First-principles data

| Crystal | Space group | Case | Functional | Remark | Result |
|---|---|---|---|---|---|
| zinc tantalate | P4_22_12 | - | r2SCANh | without LO-TO splitting | top optical phonon 946 cm-1 |
| NaCuSnGeTe3 | P63mc | - | HSEsol | - | theoretical band gap 1.34 eV |
| rubidium metaphosphate | P-42_1c | - | r2SCAN | - | bulk modulus 26 GPa |
| BaMgNi2O6 (2-1-16) surface | R-3 | no spin | r2SCAN | - | surface energy 1.01 J/m2 |
| CuAu3Ga2Al2Te8 | P-4 | temperature: 900, bands: hse06, carriers: holes, doping: 19 | derived from AMSET without the carriers' screening of phonons (r2SCAN's bands fitted to HSE06's, with spin-orbit coupling), and from the phonons' Boltzmann equation (r2SCAN) | - | peak figure of merit with holes at 900 K for the lattice scaled from 300 K 4.32 |
| Na2CS3 | C2/c | - | r2SCAN | - | density 1.61 g/cm³; energy above competing phases 169 meV/atom; cohesive energy 3.63 eV/atom |
| SrZn2O3 | Immm | - | PBEsol, with the gap widened to HSE06's | - | electronic permittivity with the gap widened to HSE06's 4.0; static permittivity with the gap widened to HSE06's 27.3 |
| Sc5O4 | P-3m1 | - | r2SCAN | - | bulk modulus 152 GPa |
| Li3InP2 | P4_2/nmc | - | HSE06 | - | net moment 0.00 μB/atom |
| FeNi2Pt | P42/mmc | - | r2SCAN | - | energy of formation -0.21 eV/atom |
| Sn3SbAs2 | P-3m1 | - | r2SCAN+rVV10 | - | spin polarisation of the current, negative for the minority spin 0.00 %; root-mean-square Fermi velocity 13.86 10⁵ m/s; lowest plasma frequency of any direction 7.77 eV; resistivity times mean free path 11.4 10⁻¹⁶ Ω m²; resistivity times mean free path, along the best axis 11.0 10⁻¹⁶ Ω m²; resistivity times mean free path, along the worst axis 11.6 10⁻¹⁶ Ω m² |
| Ge4NbN7 | F-43m | - | HSE06 | - | theoretical band gap 2.24 eV |